Calculated properties

At the HSE06 ΔSCF on r2SCAN+rVV10 geometries level, a surface Al atom (bonded to 5 O, and to F of the adsorbate; 1.9 Å below the adsorbate-free surface's top heavy atom) beside intact adsorbed HfF4 on amorphous Al2O3 with a surface OH density of 7.2 nm⁻² (adsorbate coverage of 0.90 per nm²) (remark: its lab check passed, but had no case like this; one small patch, and a learned potential made the glass; the surface is metastable, as it has a lower form; a bond of the surface opens) shows an Al 2p3/2 chemical shift referenced to the substrate's own Al 2p3/2 line of 0.68 eV.